First-principles data

Si on Hf's site in a stack of monoclinic HfO2(010) between TiN(001) electrodes with 7.5 more O per nm², 3.4 Å from the electrode's outer plane at interface 1, in the monoclinic HfO2, at a site bonded to 7 O, 9.4×10¹³ per cm²
functional: DFT-HSE06
remark: one site in one model; the defect moves or rebonds away from this site; includes a wider rearrangement of the stack; a hybrid's energy for a metal is a doubtful reference; not checked against measurements
formation energy at the electrode's Fermi level (against Si and hcp Hf): 3.56 eV